Computed values

HSE06 gives Y2NiMnO6 in P21/c an ε_inf of 5.29, a n of 2.30, a Δn of 0.055, a normal-incidence reflectance below the band gap of 0.155 and an αe of 15.2 Å³ per formula unit.